Calculated properties

An In atom (neighbours O at 1.99, 2.03, 2.07 and 2.15 Å; nearest metal Ga at 2.90 Å; 4.58 Å from the defect) at an O vacancy (charge +1; the missing O was bonded to 1 In, 1 Ga and 1 Zn; nearest metals Zn at 1.9 Å, In at 2.1 Å, Ga at 2.1 Å, Ga at 3.1 Å and Zn at 3.7 Å) in amorphous InGaZnO4 of low density (4.75 g/cm³) was studied in LAK on r2SCAN geometries (remark: a learned potential made the glass; this form is never the stable one in HSE06), where its s-like net spin within the atom's PAW radius equals 0.001 electrons, its p-electron spin moment of the atom within its PAW sphere equals 0.001 electrons and its atomic d spin population ρd within the PAW radius equals 0.001 electrons. An In atom (neighbours O at 2.11, 2.13, 2.16, 2.18 and 2.34 Å; nearest metal Zn at 2.96 Å; 2.08 Å from the defect) with the most spin in its sphere at an O vacancy (charge +1; the missing O was bonded to 3 In and 1 Zn; nearest metals In at 2.1 Å, Zn at 2.2 Å, In at 2.2 Å, In at 2.6 Å and Ga at 3.3 Å) in amorphous InGaZnO_x (In/Ga/Zn molar ratio 2/1/1) was studied in HSE06 on r2SCAN geometries (remark: a learned potential made the glass; it may ionize in a larger cell; this form is never the stable one in HSE06), where its s-like net spin within the atom's PAW radius equals 0.062 electrons, its p-electron spin moment of the atom within its PAW sphere equals 0.038 electrons and its atomic d spin population ρd within the PAW radius equals 0.008 electrons. An H atom (neighbours Zn at 1.64 Å (which has 3 O), Zn at 1.84 Å (4 O); nearest O at 2.31 and 2.56 Å) at an O vacancy holding one H (charge 0; as H on metal; the missing O was bonded to 1 In, 1 Ga and 2 Zn; nearest metals In at 2.0 Å, In at 2.0 Å, Zn at 2.1 Å, Ga at 2.6 Å and Zn at 3.3 Å) in amorphous InGaZnO_x (In/Ga/Zn molar ratio 1/1/2) was studied in DFT (r2SCAN) (remark: a learned potential made the glass; it may ionize in a larger cell; this form is never the stable one in HSE06), where its s-like net spin within the atom's PAW radius equals 0.004 electrons. A Ga atom (neighbours O at 1.83, 1.86, 1.87 and 1.97 Å; nearest metal Zn at 2.99 Å; 4.58 Å from the defect) at an O vacancy (charge +1; the missing O was bonded to 1 Ga and 2 Zn; nearest metals Ga at 1.8 Å, Zn at 1.8 Å, Zn at 1.8 Å, Zn at 3.1 Å and Zn at 3.4 Å) in amorphous gallium-zinc oxide (1:5 Ga:Zn) was studied in HSE06 on r2SCAN geometries (remark: a learned potential made the glass; this form is never the stable one in HSE06), where its s-like net spin within the atom's PAW radius equals 0.005 electrons, its p-electron spin moment of the atom within its PAW sphere equals 0.006 electrons and its atomic d spin population ρd within the PAW radius equals 0.001 electrons.